K3Ca2RuO6 in C2/m, at a temperature of 600 K | r2SCAN meta-GGA | lattice thermal conductivity (a) 3.1 W/(m K) | lattice thermal conductivity (b) 2.8 W/(m K) | lattice thermal conductivity (c) 2.5 W/(m K)